DFT results

HSE06 run on yttrium bismuth telluride (Y3BiTe2) (space group C2/m, no. 12), La(Y) (site 2 of 2), 1 of 15 replaced finished: density of states within about 0.4 eV of the Fermi level = 0.387 states/eV per atom
revTPSS run on Heusler MnRu2Sb, Co(Mn), 1 of 8 replaced finished: density of states within about 0.4 eV of the Fermi level = 0.588 states/eV per atom, spin polarisation near the Fermi level = 78.84 %, net spin moment of the cell = 30.1 μB, largest spin moment on one atom = 3.484 μB
r2SCAN+SOC run on ordered BaMg2In0.5Ga1.5 (space group P-4m2, no. 115), Tl(In), 1 of 4 replaced finished: density of states within about 0.4 eV of the Fermi level = 0.590 states/eV per atom
r²SCAN run on Ba2Pd2LiAgZn2 (space group Pm, no. 6) finished: density of states within about 0.4 eV of the Fermi level = 0.448 states/eV per atom, energy of mixing from BaPdAgZn and BaPdLiZn in the R3m structure = -6.668 meV/atom
mBEEF run on intermetallic Ba2Mg17 (space group R-3m, no. 166), V(Mg)^× (10-fold site), 38-site supercell finished: density of states within about 0.4 eV of the Fermi level = 0.516 states/eV per atom
PBEsol run on Hf5Ti2C3N4 (space group R3m, no. 160) finished: density of states within about 0.4 eV of the Fermi level = 0.272 states/eV per atom
PBEsol run on ordered Ni4Zn0.5Hg2.5Ge (space group Amm2, no. 38) finished: density of states within about 0.4 eV of the Fermi level = 0.627 states/eV per atom
PBEsol run on intermetallic Mn2FeGa (space group P4/mmm, no. 123), Mn(Fe)^×, 32-site supercell finished: density of states within about 0.4 eV of the Fermi level = 0.951 states/eV per atom, spin polarisation near the Fermi level = 18.94 %, net spin moment of the cell = 43.82 μB, largest spin moment on one atom = 1.923 μB
r²SCAN run on intermetallic PtCuAg4 (space group C2/m, no. 12) finished: density of states within about 0.4 eV of the Fermi level = 0.307 states/eV per atom, energy of mixing from PtCu5 and PtAg5 in the C2/m structure = 66.44 meV/atom
r²SCAN run on tantalum nickel silicide (TaNiSi) (space group R-3m, no. 166), Al(Si), 1 of 8 replaced finished: density of states within about 0.4 eV of the Fermi level = 0.527 states/eV per atom
r2SCAN+SOC run on Pt7PdGe2Si6 (space group Pm, no. 6), V(Pt)^× (site 4 of 7), 32-site supercell finished: density of states within about 0.4 eV of the Fermi level = 0.259 states/eV per atom
rVV10 run on tin telluride (Sn2Te3) (space group R-3m, no. 166), V(Te)^× (3-fold site), 35-site supercell finished: density of states within about 0.4 eV of the Fermi level = 0.601 states/eV per atom
r²SCAN run on intermetallic Mg2Pd9In (space group P4/mmm, no. 123), Sn(In), 1 of 4 replaced finished: density of states within about 0.4 eV of the Fermi level = 0.780 states/eV per atom
AM05 run on WMo3C2 (space group P2), neutral O interstitial, 24-atom cell finished: density of states within about 0.4 eV of the Fermi level = 0.574 states/eV per atom
optB88-vdW run on intermetallic Pd2AgZn (space group Fm-3m, no. 225) finished: density of states within about 0.4 eV of the Fermi level = 0.235 states/eV per atom
PBEsol run on barium iron niobate (space group P4/mmm, no. 123), Fe(Nb)^×, 40-site supercell (remark: not the ground state) finished: density of states within about 0.4 eV of the Fermi level = 0.236 states/eV per atom, spin polarisation near the Fermi level = -55.32 %, net spin moment of the cell = 18.74 μB, largest spin moment on one atom = 3.525 μB